Calculated properties

compound, symmetry, case, method, remark, result, experimental value
tetragonal Cu2TlS2(101) surface, "I4/mmm, No. 139", t_film = 10.7 Å, PBEsol, -, E_vac − EF 5.31 eV, -
tetragonal tin dioxide(100) surface, "I4/m, No. 87", t_film = 16.2 Å, PBE, -, EA 6.50 eV, SnO2 (P42/mnm): electron affinity = 4.5 eV
orthorhombic Y2Sc3N5(010) surface, "Immm, No. 71", t_film = 7.0 Å, PBEsol, -, γ_surf 1.20 J/m^2, -
ordered InTe0.75S0.25, -, 2D sheet, PBE, -, alloy formation energy referenced to the corresponding InS and InTe sheets 7.521 meV atom⁻¹, -
hexagonal dimanganese phosphide, "P-62m, No. 189", -, PBEsol, -, density of states within about 0.2 eV of the Fermi energy 0.882 states/eV per atom; electron spin polarization in an energy window around EF 40.03 %; largest on-site spin moment 2.451 μ_B, "ordered moment = 1.68 μB (hexagonal, for Mn, 4.2 K, Mn II site)"
Y2Ni2Ge, -, "(100)-oriented film, slab thickness of about 8 Å, indexed in the ordered cell, Ni atoms nearest the surface replaced with Cu", PBEsol, -, average nearest-neighbor distance 2.587 Å; thickness t measured between outermost atomic centres 6.169 Å; distance from a substituted site to the nearest host atom in the film 2.534 Å, -
LiGaS2, Pna21, "(010) surface, 7.9 Å film", optB88-vdW, -, EA 3.75 eV, -
zinc-blende cadmium telluride(110) surface, -, t_film = 7.0 Å, PBE, -, average nearest-neighbor distance 2.808 Å; z_max − z_min of the slab's atomic positions 5.028 Å; min. internuclear distance 2.793 Å, -
hexagonal Si2CGe(11-20) surface, "P6_3mc, No. 186", t_film = 8.6 Å, PBEsol, -, γ_surf 0.38 J/m^2, -
trigonal ordered CdCl1.5Br0.5, "P3m1, No. 156", "S substituting for Br, 1 in every 4 substituted", r2SCAN+D3(BJ), doubtful: it includes the strain energy of another functional's geometry, ΔE_sub 2.66 eV, -
monoclinic indium oxide(100) surface, "C2/m, No. 12", t_film = 17.4 Å, r2SCAN+D3(BJ), -, EA 5.25 eV, In2O3 (Ia-3): electron affinity = 4.5 eV
rock-salt TiC, Fm-3m, "W substituting for Ti, 1 in 16", SCAN, doubtful: it includes the strain energy of another functional's geometry, ΔE_sub 1.40 eV, -